Calculated properties

crystal & symmetry & case & functional & κ$_L$,a [W/mK] & b-direction phonon thermal conductivity k$_{ph}$ [W/mK] & lattice thermal conductivity along [001] [W/mK] \\
\hline
InSnMoO$_6$ & P4$_2$nm & temp. 300 K & r2SCAN+U & 16 & 16 & 18 \\